First-principles data

formula & case & theory & remark & ΔEB(O 1s, initial state) with respect to the pristine-film O average [eV] & initial-state ΔBE(O 1s) vs. the same atom without the defect [eV] \\
\hline
amorphous InGaZnO4 (a-InGaZnO4) & O atom (bonded to 3 In and 1 Zn; 3.39 Å from the defect) at interstitial H (charge -1; as a hydroxyl; nearest metals In at 2.5 Å, In at 2.5 Å, In at 2.6 Å, Zn at 2.9 Å and Ga at 3.1 Å) & DFT (r2SCAN) & not checked against measurements; a learned potential made the glass; metals trap two of the electrons, and in HSE06 such forms are almost never as stable as charge +1; includes a lasting rearrangement of the glass; without the cell's charged background, about 0.2 eV higher per unit of positive charge; with the core hole its sign may differ & -0.05 & 0.16 \\